an extra La atom in amorphous MgSiO3, charge +3, mean over cells' lowest sites by r²SCAN (remark: a learned potential made the glass) => La Bader charge 2.25 e, net magnetic moment (spin) 0.0 Bohr magnetons
substitutional La on the Ta site in amorphous TaB₂, unweighted average over sites by r²SCAN (remark: a learned potential made the glass) => La Bader charge 1.24 e, atoms-in-molecules (AIM) volume of La 16.4 Å^3, magnetic moment per La atom 0 Bohr magnetons, nearest-neighbor distance of La 2.45 Å
RuTi [Pm-3m], vacancy-assisted lanthanum migration, from substitutional La on the Ru sublattice plus an Ru vacancy, the most stable pair having La on an Ti site by r²SCAN (remark: a structure wasn't relaxed in its final electronic state) => lanthanum Bader net charge in the minimum-energy state 0.76 e, local magnetic moment on La in the most stable configuration 0.08 Bohr magnetons, relaxation volume in the lowest-energy state 11.8 Å^3, shortest La-Ti distance in the lowest-energy state 2.67 Å, shortest La-Ru distance in the lowest-energy state 2.69 Å